First-principles data

| Crystal | Symmetry | Method | Largest lasting moment of a d shell in the paramagnet [μB] | Largest instantaneous moment of a d shell [μB] |
|---|---|---|---|---|
| VPtGa | Cmcm | PBEsol+DMFT | 1.532 | 2.365 |